At the DFT (r2SCAN) level, LaMg2Ga intermetallic in Cmcm, No. 63 shows an elastic stiffness C44 of 22.7 GPa, an elastic stiffness C55 of 55.2 GPa and an elastic stiffness C66 of 37.8 GPa.
At the r2SCAN+rVV10 shifted to the HSE06 gap level, barium strontium telluride (Ba2SrTe3) in Immm, No. 71 shows a theoretical E_onset − Eg of 0.46 eV, a direct optical absorption onset E_onset at 10 μm⁻¹ of 2.99 eV, an α_direct at λ = 589 nm of 0.00 per μm and an ideal PCE at 0.5 μm absorber thickness (direct transitions only) of 6.0 %.